Computed values

crystal, system, theory, remark, mean nearest-neighbour distance of iodine [Å], minimum nearest-neighbor bond length d_min of I [Å], maximum I–ligand bond length [Å], displacement of the I atom from its ideal lattice site [Å], avg. NN bond length of the replaced host atom (undoped) [Å]
heavily I-doped ZnO (P6₃mc) at a doping level of 5.9×10²⁰ cm⁻³ (1.39% of O replaced), "periodic impurity array (q = 0), undoped r2SCAN latt. params., site sym. 3m", r²SCAN, not checked against measurements, 2.589, 2.573, 2.636, 0.12, 1.973